First-principles data

1. m-HfO2(001) on a-SiO2, O atom (bonded to 1 Si at 1.65 Å and 2 Hf at 2.11 to 2.44 Å; 1.5 Å from the defect's centre; 0.3 Å into the monoclinic HfO2 from the interface) at an O vacancy (charge +2; 1.8 Å into the monoclinic HfO2 from the interface) in a stack: hybrid DFT (HSE06) (remark: one small model of the interface; atoms move off their sites) O IAO charge (ground state) -0.88 e
2. 4H-SiC, titanium-vacancy pair (Ti_Si–Va_C), hexagonal C site plus cubic (k) Si site, M(q = +2) = 0 μ_B, M(q = +1) = 1 μ_B: hybrid DFT (HSE06) ΔQ (+2/+1) 1.35 amu^½ Å, maximum atomic displacement between charge states +2 and +1 0.14 Å
3. SiBr4(ads) → SiBr3(ads) + Br(ads) on Si-terminated TaSi2(10-12): RPBE//rev-vdW-DF2 (remark: the reactant is unbound in this method, so this means little) activation energy from the adsorbed reactant 0.57 eV
4. the aqueous half-reaction [RuO2F2(H2O)2] + 2 H⁺ + 2 e⁻ ⇌ [RuF2(OH)2(H2O)2]: PBE0-D3(BJ)/SMD//B3LYP-D4 with 12 explicit outer waters (remark: the method's mean absolute error on like measurements is 0.19 V) standard-state reduction potential referenced to SHE 1.36 V